{"formula": "c-indium oxide", "case": "substitutional N on the O site paired with a H interstitial defect, charge +1, spin 1/2, about C1 symmetry, nucleus: In with 5 O at 2.09 to 2.20 Å and 1 N at 2.55 Å, 2.55 Å from the atom with the most spin", "xc": "PBEsol on HSE06 geometries", "remark": "this charge is never the stable one; the isotropic part lacks core polarization", "isotropic ¹¹⁵In hyperfine coupling a [MHz]": -148, "axial ¹¹⁵In hyperfine coupling b (A∥ = a + 2b) [MHz]": 9.67}
{"formula": "IGZO", "sg": "No. 10", "case": "In-site vacancy, Ga and Zn ordered in rows, charge -2, spin 1/2, on the In site with 6 O at a mean 2.19 Å, about Cs symmetry, nucleus: In with 6 O at 2.13 to 2.23 Å, 5.07 Å from the atom with the most spin, mean of 2 alike", "xc": "PBEsol on HSE06 geometries", "remark": "the isotropic part lacks core polarization", "isotropic ¹¹⁵In hyperfine coupling a [MHz]": -7.68, "axial ¹¹⁵In hyperfine coupling b (A∥ = a + 2b) [MHz]": 0.25}